Simulation summary

formula, symmetry, method, shear modulus μ [GPa], Young modulus [GPa]
FePd₂ZnP, "P4/nmm, tetragonal", r²SCAN, 51, 137